Relaxed structures from a DFT study of the reaction O-H* + SiMe(OMe)3 + MeNH2 → O-SiMe(OMe)2* + MeOH + MeNH2 (first ligand exchange) on α-cristobalite SiO2(101) with 4.9 single silanols per nm²

They can include metastable forms, forms that only their symmetry keeps from distorting, and reference structures, such as a clean host or a free molecule. Many lattices were held, and may come from another functional. Learned potentials proposed many of the starting structures, and made any amorphous part.

A slab (5 C, 33 H, 1 N, 67 O and 33 Si atoms), relaxed in r2SCAN+rVV10 with the first 40 atoms held:
139
Lattice="12.8567 0 0 -2.0524 12.6918 0 0 0 27.5" pbc="T T F"
H 7.08 2.814 6
H 3.353 5.987 6
H -0.375 9.16 6
H 8.755 12.333 6
H 1.73 0.184 6.474
H 10.859 3.357 6.474
H 7.132 6.53 6.474
H 3.405 9.703 6.474
O 5.86 1.102 7.332
O 2.133 4.275 7.332
O 11.262 7.448 7.332
O 7.535 10.621 7.332
Si 6.589 2.542 7.355
Si 2.862 5.715 7.355
Si -0.866 8.888 7.355
Si 8.264 12.061 7.355
Si 2.254 0.294 7.843
O 9.266 0.518 7.774
Si 11.383 3.467 7.843
O 5.539 3.691 7.774
Si 7.656 6.64 7.843
O 1.812 6.864 7.774
Si 3.929 9.813 7.843
O 10.942 10.037 7.774
O 0 2.816 7.898
O 9.129 5.989 7.898
O 5.402 9.162 7.898
O 1.675 12.335 7.898
Si 5.232 0.017 8.345
O 2.383 1.84 8.29
Si 1.505 3.19 8.345
O 11.512 5.013 8.29
Si 10.634 6.363 8.345
O 7.785 8.186 8.29
Si 6.907 9.536 8.345
O 4.058 11.358 8.29
O 7.806 2.577 8.414
O 4.078 5.75 8.414
O 0.351 8.923 8.414
O 9.48 12.096 8.414
Si 10.778 11.239 8.847
Si 9.107 1.719 8.855
O 10.409 2.676 8.866
Si 5.377 4.895 8.862
O 6.684 5.845 8.866
Si 1.645 8.067 8.85
O 2.956 9.012 8.869
O -0.773 12.191 8.867
O 5.277 0.622 9.841
O 1.543 3.824 9.828
O 10.656 7.001 9.827
O 6.965 10.14 9.834
O 1.38 7.514 10.344
O 10.546 10.666 10.337
O 8.927 1.155 10.358
O 5.179 4.377 10.384
O 0.097 2.12 11.212
O 9.211 5.309 11.224
Si 4.63 0.35 11.293
Si 0.877 3.54 11.263
Si 9.992 6.728 11.265
O 5.471 8.512 11.278
Si 6.285 9.917 11.274
O 1.758 11.642 11.251
O 5.292 11.155 11.542
O 3.618 1.574 11.611
O -0.158 4.731 11.607
O 8.964 7.92 11.627
Si 9.39 1.351 11.898
Si 5.631 4.561 11.934
Si 1.895 7.672 11.867
Si 11.068 10.848 11.856
O 3.368 7.033 11.985
O -0.325 10.197 12.015
O 10.872 0.752 12.145
O 7.112 3.96 12.156
O 9.484 2.916 12.299
O 2.028 9.217 12.338
O -1.659 12.406 12.268
O 5.765 0.332 12.441
Si 12.428 1.1 12.364
O 2.026 3.537 12.401
Si 8.666 4.304 12.382
O 5.714 6.111 12.402
O 11.155 6.729 12.391
Si 4.867 7.489 12.387
O 7.442 9.911 12.411
Si 1.198 10.612 12.373
Si -0.388 5.858 12.746
O 8.358 0.554 12.844
Si 3.36 2.686 12.757
O 0.881 6.857 12.836
Si 8.776 9.06 12.762
O 10.03 10.078 12.827
Si 5.066 12.188 12.785
O 4.598 3.721 12.858
O -0.19 1.798 13.824
O 8.881 5.024 13.833
O 1.329 11.342 13.813
O 4.94 8.176 13.86
H 4.738 9.123 13.936
H 0.726 1.768 14.14
H 9.796 5.057 14.148
O 4.913 11.366 14.149
H 3.337 1.018 14.238
O 3.026 1.932 14.166
O -0.716 5.136 14.172
O 8.612 8.387 14.234
H -0.436 4.216 14.261
H 8.436 7.438 14.255
H 8.384 11.745 14.403
H 1.737 10.821 14.544
H 5.791 11.113 14.716
H 0.877 8.523 15.03
H 2.499 7.802 15.149
H 7.263 9.78 15.266
C 8.074 11.66 15.446
N 6.956 10.712 15.54
C 1.78 8.462 15.641
O 2.336 9.781 15.752
H 7.74 12.647 15.77
H 8.941 11.362 16.044
H 3.73 12.451 15.99
H 4.963 7.939 16.331
H 6.586 10.644 16.484
H 1.518 8.07 16.626
C 3.213 12.192 16.917
H 2.212 12.631 16.896
Si 3.118 10.367 17.071
O 4.646 9.791 17.224
C 4.924 8.392 17.326
H 5.895 8.273 17.812
H 3.76 12.637 17.753
H 4.167 7.878 17.93
O 2.229 9.823 18.337
C 2.637 10.006 19.684
H 3.671 9.677 19.839
H 2.556 11.058 19.981
H 1.979 9.413 20.322

A slab (5 C, 33 H, 1 N, 67 O and 33 Si atoms), relaxed in r2SCAN+rVV10 with the first 40 atoms held:
139
Lattice="12.8567 0 0 -2.0524 12.6918 0 0 0 27.5" pbc="T T F"
H 7.08 2.814 6
H 3.353 5.987 6
H -0.375 9.16 6
H 8.755 12.333 6
H 1.73 0.184 6.474
H 10.859 3.357 6.474
H 7.132 6.53 6.474
H 3.405 9.703 6.474
O 5.86 1.102 7.332
O 2.133 4.275 7.332
O 11.262 7.448 7.332
O 7.535 10.621 7.332
Si 6.589 2.542 7.355
Si 2.862 5.715 7.355
Si -0.866 8.888 7.355
Si 8.264 12.061 7.355
Si 2.254 0.294 7.843
O 9.266 0.518 7.774
Si 11.383 3.467 7.843
O 5.539 3.691 7.774
Si 7.656 6.64 7.843
O 1.812 6.864 7.774
Si 3.929 9.813 7.843
O 10.942 10.037 7.774
O 0 2.816 7.898
O 9.129 5.989 7.898
O 5.402 9.162 7.898
O 1.675 12.335 7.898
Si 5.232 0.017 8.345
O 2.383 1.84 8.29
Si 1.505 3.19 8.345
O 11.512 5.013 8.29
Si 10.634 6.363 8.345
O 7.785 8.186 8.29
Si 6.907 9.536 8.345
O 4.058 11.358 8.29
O 7.806 2.577 8.414
O 4.078 5.75 8.414
O 0.351 8.923 8.414
O 9.48 12.096 8.414
Si 9.109 1.721 8.845
Si 1.65 8.064 8.848
Si 10.778 11.238 8.846
O 10.408 2.68 8.865
Si 5.378 4.893 8.858
O 6.682 5.846 8.866
O 2.953 9.018 8.868
O -0.776 12.194 8.868
O 5.275 0.644 9.834
O 1.536 3.833 9.824
O 10.632 7.005 9.83
O 6.918 10.179 9.821
O 8.961 1.121 10.337
O 1.432 7.466 10.332
O 10.566 10.646 10.335
O 5.185 4.332 10.362
O 0.065 2.193 11.245
Si 4.635 0.397 11.295
Si 0.877 3.598 11.271
O 9.207 5.378 11.311
Si 10.001 6.787 11.297
O 5.515 8.525 11.297
Si 6.267 9.957 11.279
O 1.764 11.691 11.254
O 3.623 1.618 11.623
O -0.129 4.809 11.619
O 5.252 11.162 11.612
O 9.003 8.004 11.667
Si 1.967 7.677 11.844
Si -1.744 10.871 11.841
Si 9.427 1.364 11.863
Si 5.68 4.533 11.895
O 3.434 7.041 12.026
O -0.29 10.219 12.033
O 7.146 3.891 12.108
O 10.895 0.74 12.189
O 9.547 2.931 12.21
O 2.101 9.242 12.207
O -1.607 12.443 12.183
O 5.813 6.092 12.292
O 5.781 0.404 12.437
Si 12.46 1.114 12.36
O 2.035 3.583 12.4
Si 8.681 4.288 12.395
O 11.193 6.809 12.391
Si 4.956 7.459 12.395
O 7.477 10.028 12.361
Si 1.249 10.61 12.352
O 8.396 0.575 12.822
Si 3.372 2.742 12.76
Si -0.352 5.944 12.756
O 0.936 6.919 12.839
Si 8.785 9.164 12.772
Si 5.06 12.239 12.825
O 4.631 3.751 12.853
O 10.059 10.166 12.856
O 1.434 11.22 13.838
O -0.13 1.716 13.856
O 8.837 4.863 13.902
O 5.16 8.052 13.884
H 7.748 11.967 13.871
H 0.803 1.729 14.128
O 2.997 2.04 14.185
H 9.727 5.092 14.197
O -0.7 5.253 14.189
H 4.603 8.806 14.188
O 5.016 11.541 14.232
O 8.574 8.616 14.285
H 2.201 10.817 14.312
H -0.243 4.435 14.409
H 3.513 1.274 14.464
H 7.718 8.202 14.458
H 2.125 8.345 14.913
H 8.847 11.283 14.893
N 7.969 11.799 14.855
O 3.465 9.885 15.048
H 5.655 0.701 15.198
H 10.87 1.022 15.197
H 7.164 11.206 15.283
H 9.11 0.878 15.479
C 10.077 0.391 15.595
C 2.64 8.903 15.7
Si 4.402 11.079 15.848
C 5.742 0.119 16.118
O 6.046 10.649 16.152
H 3.249 8.22 16.294
H 1.91 9.379 16.355
H 4.761 0.052 16.599
H 10.252 0.177 16.649
H 6.371 0.7 16.803
H 7.508 9.397 16.829
H 5.863 8.738 16.963
C 6.467 9.642 17.067
O 3.89 10.478 17.384
H 6.409 9.981 18.103
C 4.132 11.166 18.58
H 5.072 11.743 18.564
H 3.323 11.873 18.814
H 4.2 10.448 19.406

A slab (5 C, 33 H, 1 N, 67 O and 33 Si atoms), relaxed in r2SCAN+rVV10 with the first 40 atoms held:
139
Lattice="12.8567 0 0 -2.0524 12.6918 0 0 0 27.5" pbc="T T F"
H 7.08 2.814 6
H 3.353 5.987 6
H -0.375 9.16 6
H 8.755 12.333 6
H 1.73 0.184 6.474
H 10.859 3.357 6.474
H 7.132 6.53 6.474
H 3.405 9.703 6.474
O 5.86 1.102 7.332
O 2.133 4.275 7.332
O 11.262 7.448 7.332
O 7.535 10.621 7.332
Si 6.589 2.542 7.355
Si 2.862 5.715 7.355
Si -0.866 8.888 7.355
Si 8.264 12.061 7.355
Si 2.254 0.294 7.843
O 9.266 0.518 7.774
Si 11.383 3.467 7.843
O 5.539 3.691 7.774
Si 7.656 6.64 7.843
O 1.812 6.864 7.774
Si 3.929 9.813 7.843
O 10.942 10.037 7.774
O 0 2.816 7.898
O 9.129 5.989 7.898
O 5.402 9.162 7.898
O 1.675 12.335 7.898
Si 5.232 0.017 8.345
O 2.383 1.84 8.29
Si 1.505 3.19 8.345
O 11.512 5.013 8.29
Si 10.634 6.363 8.345
O 7.785 8.186 8.29
Si 6.907 9.536 8.345
O 4.058 11.358 8.29
O 7.806 2.577 8.414
O 4.078 5.75 8.414
O 0.351 8.923 8.414
O 9.48 12.096 8.414
Si 9.109 1.72 8.846
Si 1.65 8.064 8.848
Si 10.778 11.238 8.846
O 10.408 2.68 8.865
Si 5.378 4.893 8.856
O 6.682 5.846 8.866
O 2.953 9.019 8.867
O -0.776 12.194 8.868
O 5.272 0.638 9.837
O 1.536 3.832 9.825
O 10.629 7.006 9.83
O 6.922 10.186 9.817
O 8.959 1.121 10.339
O 1.437 7.461 10.331
O 10.565 10.647 10.335
O 5.185 4.332 10.36
O 0.061 2.194 11.243
Si 4.631 0.402 11.3
Si 0.873 3.598 11.27
O 9.211 5.377 11.314
Si 10.001 6.787 11.299
O 5.505 8.534 11.278
Si 6.263 9.963 11.271
O 1.75 11.703 11.274
O 3.631 1.635 11.622
O -0.131 4.81 11.616
O 5.249 11.169 11.601
O 8.999 8.001 11.671
Si 1.967 7.68 11.844
Si -1.75 10.871 11.843
Si 9.422 1.363 11.866
Si 5.682 4.543 11.89
O 3.436 7.048 12.039
O -0.297 10.217 12.039
O 7.144 3.894 12.106
O 10.891 0.739 12.191
O 9.542 2.929 12.215
O 2.098 9.246 12.196
O -1.612 12.444 12.185
O 5.82 6.104 12.277
O 5.779 0.406 12.442
Si 12.455 1.116 12.359
O 2.029 3.584 12.402
Si 8.68 4.288 12.398
O 11.194 6.812 12.391
Si 4.962 7.469 12.384
O 7.469 10.027 12.357
Si 1.242 10.609 12.362
O 8.392 0.572 12.825
Si 3.375 2.756 12.759
Si -0.351 5.944 12.755
O 0.936 6.92 12.839
Si 8.776 9.164 12.773
Si 5.056 12.236 12.823
O 4.628 3.773 12.852
O 10.05 10.167 12.854
O -0.135 1.723 13.853
O 8.83 4.861 13.906
O 5.191 8.069 13.868
O 1.427 11.19 13.857
H 7.765 11.951 13.866
H 0.797 1.732 14.129
O 3.014 2.057 14.188
H 9.717 5.097 14.204
O -0.695 5.248 14.187
H 4.659 8.84 14.167
O 5.011 11.52 14.222
O 8.561 8.627 14.289
H 2.203 10.777 14.318
H -0.261 4.413 14.388
H 3.58 1.337 14.49
H 7.692 8.246 14.474
H 2.559 8.059 14.945
H 8.825 11.229 14.904
N 7.965 11.775 14.853
O 3.455 9.898 15.046
H 10.92 0.969 15.216
H 6.026 0.865 15.325
H 7.141 11.203 15.265
H 9.153 0.88 15.473
C 10.102 0.362 15.6
C 2.733 8.839 15.691
Si 4.406 11.098 15.854
H 4.646 0.074 16.103
C 5.741 0.143 16.093
H 1.764 9.193 16.053
O 6.03 10.648 16.151
H 3.299 8.428 16.527
H 10.255 0.138 16.655
H 6.015 0.547 17.073
H 7.624 9.885 17.167
C 6.549 10.032 17.325
O 3.992 10.558 17.437
H 1.934 10.957 17.4
H 6.084 9.059 17.497
C 2.781 10.824 18.089
H 6.385 10.652 18.209
H 2.847 11.734 18.702
H 2.535 9.987 18.753

A slab (5 C, 33 H, 1 N, 67 O and 33 Si atoms), relaxed in r2SCAN+rVV10 with the first 40 atoms held:
139
Lattice="12.8567 0 0 -2.0524 12.6918 0 0 0 27.5" pbc="T T F"
H 7.08 2.814 6
H 3.353 5.987 6
H -0.375 9.16 6
H 8.755 12.333 6
H 1.73 0.184 6.474
H 10.859 3.357 6.474
H 7.132 6.53 6.474
H 3.405 9.703 6.474
O 5.86 1.102 7.332
O 2.133 4.275 7.332
O 11.262 7.448 7.332
O 7.535 10.621 7.332
Si 6.589 2.542 7.355
Si 2.862 5.715 7.355
Si -0.866 8.888 7.355
Si 8.264 12.061 7.355
Si 2.254 0.294 7.843
O 9.266 0.518 7.774
Si 11.383 3.467 7.843
O 5.539 3.691 7.774
Si 7.656 6.64 7.843
O 1.812 6.864 7.774
Si 3.929 9.813 7.843
O 10.942 10.037 7.774
O 0 2.816 7.898
O 9.129 5.989 7.898
O 5.402 9.162 7.898
O 1.675 12.335 7.898
Si 5.232 0.017 8.345
O 2.383 1.84 8.29
Si 1.505 3.19 8.345
O 11.512 5.013 8.29
Si 10.634 6.363 8.345
O 7.785 8.186 8.29
Si 6.907 9.536 8.345
O 4.058 11.358 8.29
O 7.806 2.577 8.414
O 4.078 5.75 8.414
O 0.351 8.923 8.414
O 9.48 12.096 8.414
Si 9.111 1.722 8.85
Si 10.778 11.239 8.846
O 10.41 2.679 8.866
Si 5.377 4.892 8.855
O 6.682 5.846 8.865
Si 1.646 8.063 8.853
O 2.952 9.018 8.867
O -0.773 12.192 8.868
O 5.226 0.631 9.847
O 1.536 3.861 9.804
O 10.695 7.007 9.818
O 6.914 10.148 9.845
O 1.418 7.472 10.337
O 10.545 10.668 10.335
O 8.961 1.149 10.356
O 5.2 4.305 10.352
O 0.165 2.135 11.218
Si 0.889 3.584 11.244
O 9.237 5.344 11.224
Si 4.638 0.39 11.333
Si 10.034 6.753 11.258
Si 6.318 9.908 11.329
O 5.504 8.517 11.352
O 1.827 11.656 11.367
O -0.174 4.741 11.602
O 9.02 7.964 11.577
O 3.616 1.583 11.73
O 5.344 11.139 11.718
Si -1.733 10.845 11.834
Si 9.484 1.384 11.871
Si 5.712 4.525 11.877
Si 1.965 7.621 11.854
O -0.276 10.174 11.936
O 3.432 6.968 11.97
O 10.95 0.753 12.132
O 7.183 3.889 12.095
O 9.598 2.949 12.243
O -1.58 12.404 12.237
O 2.074 3.649 12.336
O 5.836 6.083 12.257
O 2.096 9.176 12.275
O 5.849 0.441 12.41
Si 12.511 1.097 12.358
Si 8.718 4.3 12.354
O 11.19 6.761 12.389
Si 4.927 7.422 12.41
O 7.517 9.904 12.421
Si 1.234 10.539 12.389
Si -0.364 5.875 12.747
Si 3.372 2.798 12.777
O 0.935 6.833 12.831
Si 8.859 9.059 12.759
O 10.094 10.102 12.836
Si 5.13 12.308 12.811
O 8.456 0.617 12.853
O 4.682 3.739 12.853
O -0.11 1.772 13.827
O 8.888 4.977 13.829
O 4.909 7.95 13.914
O 1.266 11.115 13.896
H 8.041 11.711 14.049
H 0.812 1.788 14.133
H 9.8 5.049 14.149
O 2.91 2.264 14.247
O -0.72 5.157 14.168
H 8.457 7.433 14.234
O 8.796 8.336 14.205
H -0.364 4.271 14.307
O 4.973 11.697 14.289
H 5.524 8.586 14.381
H 1.856 10.696 14.558
H 3.545 1.776 14.784
H 4.354 0.27 14.975
N 8.114 11.462 15.032
H 9.023 11.018 15.134
H 6.892 10.249 15.273
H 5.661 1.421 15.399
O 6.245 9.5 15.468
H 10.926 0.695 15.623
C 5.128 0.517 15.71
H 9.162 0.496 15.656
Si 4.161 11.71 15.696
H 3.634 8.442 15.793
O 3.119 10.448 15.764
C 8.06 12.686 15.842
C 3.265 9.212 16.471
H 7.798 8.64 16.551
C 6.718 8.81 16.61
H 4.651 0.688 16.678
H 6.215 7.84 16.658
H 2.282 8.933 16.854
H 8.094 12.421 16.901
O 5.201 11.683 16.951
H 3.961 9.333 17.304
H 6.49 9.373 17.525
H 7.305 0.887 17.818
C 5.111 12.526 18.088
H 4.146 12.42 18.598
H 5.902 12.235 18.781

A slab (5 C, 33 H, 1 N, 67 O and 33 Si atoms), relaxed in r2SCAN+rVV10 with the first 40 atoms held:
139
Lattice="12.8567 0 0 -2.0524 12.6918 0 0 0 27.5" pbc="T T F"
H 7.08 2.814 6
H 3.353 5.987 6
H -0.375 9.16 6
H 8.755 12.333 6
H 1.73 0.184 6.474
H 10.859 3.357 6.474
H 7.132 6.53 6.474
H 3.405 9.703 6.474
O 5.86 1.102 7.332
O 2.133 4.275 7.332
O 11.262 7.448 7.332
O 7.535 10.621 7.332
Si 6.589 2.542 7.355
Si 2.862 5.715 7.355
Si -0.866 8.888 7.355
Si 8.264 12.061 7.355
Si 2.254 0.295 7.843
O 9.267 0.518 7.773
Si 11.383 3.467 7.843
O 5.539 3.691 7.773
Si 7.656 6.64 7.843
O 1.812 6.864 7.773
Si 3.929 9.813 7.843
O 10.941 10.037 7.773
O 0 2.816 7.898
O 9.129 5.989 7.898
O 5.402 9.162 7.898
O 1.675 12.335 7.898
Si 5.232 0.017 8.345
O 2.383 1.84 8.29
Si 1.505 3.19 8.345
O 11.512 5.013 8.29
Si 10.634 6.363 8.345
O 7.785 8.186 8.29
Si 6.907 9.536 8.345
O 4.058 11.358 8.29
O 7.806 2.577 8.414
O 4.078 5.75 8.414
O 0.351 8.923 8.414
O 9.481 12.096 8.414
Si 1.651 8.064 8.849
Si 9.11 1.721 8.854
O 10.408 2.681 8.864
Si 5.377 4.892 8.857
O 6.68 5.848 8.864
O 2.953 9.021 8.867
Si 10.778 11.238 8.851
O -0.773 12.19 8.867
O 5.225 0.633 9.842
O 1.521 3.855 9.807
O 10.664 7.007 9.823
O 6.926 10.182 9.821
O 1.457 7.466 10.339
O 10.551 10.658 10.342
O 8.958 1.153 10.36
O 5.19 4.329 10.361
O 0.11 2.163 11.233
Si 0.858 3.602 11.248
O 9.161 5.367 11.22
O 5.435 8.546 11.234
Si 4.574 0.449 11.312
Si 9.971 6.769 11.253
Si 6.242 9.953 11.258
O 1.694 11.745 11.331
O 3.601 1.691 11.644
O -0.199 4.788 11.567
O 8.963 7.987 11.573
O 5.242 11.174 11.589
Si 9.421 1.395 11.897
Si 5.648 4.555 11.901
Si 1.915 7.691 11.873
Si 11.046 10.858 11.87
O -0.352 10.203 12.075
O 10.893 0.806 12.197
O 7.119 3.941 12.164
O 3.388 7.091 12.15
O 2.027 9.257 12.235
O 9.515 2.967 12.256
O 5.784 6.131 12.252
O -1.672 12.419 12.252
O 5.764 0.442 12.416
Si 12.46 1.138 12.392
O 2.018 3.683 12.359
Si 8.665 4.332 12.373
O 11.116 6.767 12.399
Si 4.931 7.495 12.368
O 7.401 9.958 12.387
Si 1.182 10.631 12.39
Si -0.411 5.9 12.724
Si 8.72 9.091 12.733
O 8.351 0.625 12.831
Si 3.313 2.805 12.805
O 0.853 6.908 12.819
O 9.992 10.089 12.839
Si 5.052 12.289 12.754
O 4.599 3.805 12.871
O -0.089 1.814 13.843
O 8.905 5.034 13.83
O 5.142 8.193 13.833
O 1.407 11.241 13.865
H 0.854 1.845 14.1
O -0.726 5.168 14.149
O 8.369 8.343 14.14
O 2.903 2.152 14.206
H 9.815 4.985 14.161
H 6.057 8.21 14.152
H 4.818 10.61 14.203
O 4.89 11.572 14.203
H -0.359 4.284 14.277
H 8.704 7.444 14.252
H -1.312 8.727 14.553
H 1.405 10.606 14.625
H 6.158 2 14.749
H 3.595 1.558 14.761
H 2.785 12.659 14.9
H -0.615 12.226 14.994
H 1.578 7.556 15.243
H 3.019 8.594 15.183
H 10.774 11.242 15.232
N 4.635 0.769 15.494
C -1.322 8.439 15.608
C 5.845 1.576 15.706
H -1.032 7.386 15.675
C -1.311 11.832 15.741
C 2.127 8.349 15.76
O 1.329 9.536 15.88
H 10.507 8.532 15.97
H 6.678 0.998 16.117
H -1.793 12.663 16.258
H 4.287 0.395 16.371
H 5.615 2.405 16.377
Si -0.177 9.493 16.589
O -0.613 11.051 16.709
H 2.424 7.994 16.751
O -0.027 8.868 18.083
H 1.718 9.792 18.763
C 0.714 9.519 19.11
H 0.2 10.427 19.442
H 0.806 8.828 19.949

A slab (5 C, 33 H, 1 N, 67 O and 33 Si atoms), relaxed in r2SCAN+rVV10 with the first 40 atoms held:
139
Lattice="12.8567 0 0 -2.0524 12.6918 0 0 0 27.5" pbc="T T F"
H 7.08 2.814 6
H 3.353 5.987 6
H -0.375 9.16 6
H 8.755 12.333 6
H 1.73 0.184 6.474
H 10.859 3.357 6.474
H 7.132 6.53 6.474
H 3.405 9.703 6.474
O 5.86 1.102 7.332
O 2.133 4.275 7.332
O 11.262 7.448 7.332
O 7.535 10.621 7.332
Si 6.589 2.542 7.355
Si 2.862 5.715 7.355
Si -0.866 8.888 7.355
Si 8.264 12.061 7.355
Si 2.254 0.295 7.843
O 9.267 0.518 7.773
Si 11.383 3.467 7.843
O 5.539 3.691 7.773
Si 7.656 6.64 7.843
O 1.812 6.864 7.773
Si 3.929 9.813 7.843
O 10.941 10.037 7.773
O 0 2.816 7.898
O 9.129 5.989 7.898
O 5.402 9.162 7.898
O 1.675 12.335 7.898
Si 5.232 0.017 8.345
O 2.383 1.84 8.29
Si 1.505 3.19 8.345
O 11.512 5.013 8.29
Si 10.634 6.363 8.345
O 7.785 8.186 8.29
Si 6.907 9.536 8.345
O 4.058 11.358 8.29
O 7.806 2.577 8.414
O 4.078 5.75 8.414
O 0.351 8.923 8.414
O 9.481 12.096 8.414
Si 9.104 1.721 8.847
Si 5.379 4.89 8.849
Si 10.774 11.241 8.847
O 10.411 2.673 8.864
O 6.68 5.849 8.866
Si 1.65 8.067 8.859
O 2.956 9.017 8.867
O -0.769 12.184 8.87
O 5.281 0.613 9.844
O 1.555 3.802 9.837
O 10.698 7.011 9.818
O 6.908 10.155 9.84
O 8.888 1.157 10.339
O 5.194 4.283 10.332
O 10.498 10.692 10.339
O 1.448 7.527 10.374
O 9.27 5.258 11.146
Si 10.023 6.685 11.238
Si 4.673 0.351 11.314
O 0.183 2.07 11.257
Si 0.94 3.502 11.295
O 5.455 8.513 11.287
Si 6.267 9.92 11.303
O 1.841 11.616 11.307
O 3.63 1.546 11.635
O -0.112 4.685 11.635
O 8.955 7.843 11.586
O 5.299 11.137 11.699
Si 9.434 1.339 11.85
Si 5.702 4.495 11.855
Si 1.915 7.679 11.92
O -0.344 10.167 11.915
Si 11.034 10.807 11.856
O 10.903 0.681 11.976
O 7.186 3.896 12.072
O 3.39 7.061 12.13
O 5.799 6.068 12.203
O 9.592 2.9 12.257
Si 8.733 4.261 12.314
Si 12.422 1.064 12.371
O 2.104 3.533 12.415
O 11.169 6.687 12.382
Si 4.942 7.423 12.371
O 1.989 9.223 12.412
O 7.457 9.854 12.404
Si 1.146 10.609 12.36
O -1.699 12.336 12.383
O 5.815 0.377 12.45
Si 8.761 8.967 12.73
O 8.42 0.601 12.844
Si 3.436 2.68 12.779
O 4.68 3.715 12.827
Si -0.369 5.821 12.756
O 10.046 9.945 12.806
O 0.88 6.846 12.853
Si 5.116 12.26 12.879
O 12.541 1.83 13.796
O 8.935 5.02 13.753
O 1.108 11.351 13.813
O 5.115 7.995 13.887
H 9.834 4.965 14.113
H 3.393 1.016 14.234
O 3.253 1.972 14.227
O -0.714 5.102 14.18
H 8.613 7.264 14.159
O 8.505 8.227 14.166
H 6 8.271 14.154
H -0.431 4.18 14.261
H 0.289 11.18 14.339
O 5.064 11.665 14.349
H 8.928 11.884 14.295
H -0.022 1.328 14.586
H -0.32 8.82 14.588
H 4.353 11.001 14.697
H 3.646 9.058 14.943
H 2.429 10.171 14.992
H 10.853 8.762 15.139
O -1.073 10.634 15.199
C -1.022 9.204 15.332
N 3.36 9.953 15.332
H 8.522 10.534 15.35
C 8.964 11.534 15.329
H 8.317 12.191 15.919
O 0.46 0.362 15.956
Si 10.662 11.528 16.025
H -0.68 8.932 16.334
H 1.921 1.739 16.378
H 2.459 0.052 16.487
C 1.632 0.739 16.696
C 3.417 9.947 16.792
H 4.452 9.811 17.112
H 3.08 10.914 17.171
H 2.807 9.162 17.257
O 10.69 11.006 17.571
H 1.414 0.724 17.766
H 9.503 9.309 17.808
C 9.639 10.311 18.23
H 8.692 10.854 18.157
H 9.909 10.215 19.282

A slab (5 C, 33 H, 1 N, 67 O and 33 Si atoms), relaxed in r2SCAN+rVV10 with the first 40 atoms held:
139
Lattice="12.8567 0 0 -2.0524 12.6918 0 0 0 27.5" pbc="T T F"
H 7.08 2.814 6
H 3.353 5.987 6
H -0.375 9.16 6
H 8.755 12.333 6
H 1.73 0.184 6.474
H 10.859 3.357 6.474
H 7.132 6.53 6.474
H 3.405 9.703 6.474
O 5.86 1.102 7.332
O 2.133 4.275 7.332
O 11.262 7.448 7.332
O 7.535 10.621 7.332
Si 6.589 2.542 7.355
Si 2.862 5.715 7.355
Si -0.866 8.888 7.355
Si 8.264 12.061 7.355
Si 2.254 0.295 7.843
O 9.267 0.518 7.773
Si 11.383 3.467 7.843
O 5.539 3.691 7.773
Si 7.656 6.64 7.843
O 1.812 6.864 7.773
Si 3.929 9.813 7.843
O 10.941 10.037 7.773
O 0 2.816 7.898
O 9.129 5.989 7.898
O 5.402 9.162 7.898
O 1.675 12.335 7.898
Si 5.232 0.017 8.345
O 2.383 1.84 8.29
Si 1.505 3.19 8.345
O 11.512 5.013 8.29
Si 10.634 6.363 8.345
O 7.785 8.186 8.29
Si 6.907 9.536 8.345
O 4.058 11.358 8.29
O 7.806 2.577 8.414
O 4.078 5.75 8.414
O 0.351 8.923 8.414
O 9.481 12.096 8.414
Si 1.647 8.067 8.847
Si 9.104 1.72 8.859
O 10.41 2.672 8.865
Si 5.374 4.894 8.851
O 6.682 5.843 8.867
O 2.957 9.015 8.868
Si 10.783 11.239 8.853
O -0.772 12.196 8.865
O 5.277 0.651 9.826
O 1.538 3.82 9.828
O 10.677 6.975 9.836
O 6.937 10.142 9.841
O 5.126 4.346 10.349
O 1.393 7.505 10.337
O 8.912 1.169 10.369
O 10.61 10.673 10.358
O 0.066 2.136 11.215
O 9.198 5.316 11.246
O 1.797 11.617 11.199
Si 4.614 0.355 11.26
Si 0.863 3.548 11.262
Si 10.025 6.709 11.285
O 5.506 8.472 11.293
Si 6.298 9.887 11.299
O 3.565 1.537 11.598
O -0.151 4.752 11.606
O 9.016 7.929 11.611
O 5.287 11.099 11.634
Si 9.369 1.359 11.914
Si 5.627 4.497 11.879
Si 1.926 7.663 11.853
Si 11.092 10.875 11.893
O 7.102 3.863 12.012
O 3.394 7.008 11.961
O 10.847 0.748 12.149
O -0.287 10.272 12.137
O 2.086 9.218 12.288
O -1.673 12.439 12.294
O 5.752 0.357 12.404
Si 12.395 1.123 12.371
O 9.463 2.914 12.35
O 2.016 3.524 12.395
Si 8.62 4.297 12.37
O 5.743 6.04 12.361
O 11.177 6.703 12.418
Si 4.901 7.419 12.374
O 7.471 9.888 12.417
Si 1.27 10.612 12.364
Si 3.339 2.662 12.742
O 4.597 3.673 12.821
Si -0.344 5.861 12.778
O 0.9 6.895 12.831
Si 8.813 9.042 12.766
O 10.049 10.084 12.838
Si 5.031 12.205 12.802
O 8.338 0.545 12.856
O -0.254 1.843 13.827
O 8.749 5.068 13.789
O 1.515 11.332 13.812
O 5.002 8.052 13.871
H 4.646 8.942 13.987
H 0.66 1.86 14.149
H 2.431 11.314 14.133
H 3.278 0.991 14.219
O 3.025 1.923 14.164
H -0.567 4.166 14.189
O -0.484 5.127 14.216
H 8.632 7.363 14.218
O 8.625 8.331 14.214
O 4.725 11.489 14.21
H 6.769 2.239 14.345
H 8.059 11.566 14.357
H 8.894 4.5 14.583
H 5.53 11.06 14.759
H 6.199 3.765 15.015
H 6.936 9.531 15.08
C 6.468 2.737 15.27
C 7.875 11.327 15.406
N 6.703 10.434 15.493
H 5.557 2.25 15.632
H 8.779 10.873 15.822
O 9.114 3.426 15.866
H 7.656 12.26 15.926
H 10.978 2.567 16.159
H 10.917 4.35 16.212
Si 7.802 2.684 16.529
C 10.403 3.432 16.5
H 6.48 10.253 16.466
H 4.733 12.449 16.812
O 8.28 1.188 16.963
H 5.953 4.867 17.38
H 7.629 5.457 17.498
C 7.39 0.261 17.574
H 10.302 3.396 17.589
O 7.369 3.43 17.92
C 6.894 4.771 17.933
H 5.937 12.21 18.107
H 6.733 0.754 18.299
H 6.719 5.056 18.972
